DFT results

PBEsol run on TiWN (space group No. 129) finished: V/N = 11.7 Å3/atom
rev-vdW-DF2 run on MnFe (space group No. 183) finished: net spin moment = 2.70 Bohr magnetons per atom
BEEF-vdW run on Fe2Co2Al7 (space group No. 12) finished: net spin moment = 0.26 Bohr magnetons per atom
PET-OMat-S (machine-learned potential) run on SrPd3Li2 (space group No. 191) finished: E_form = -0.53 eV/atom
r2SCAN run on Mn3S2Te (space group No. 186), lattice parameters set to Mg3S2Te values finished: net spin moment = 2.50 Bohr magnetons per atom
rSCAN run on Cs2TlScCl6 (space group No. 123) finished: near-Fermi-level density of states (DOS, window half-width ≈ 0.2 eV) = 0.171 states/eV per atom
rVV10 run on C2H4N4 (space group P21/c), at 1.5 GPa finished: conduction-band effective mass = 1.29 m_e
PET-OMat-S (machine-learned potential) run on Nb2WGe2 (space group No. 127) finished: V/N = 16.5 Å3/atom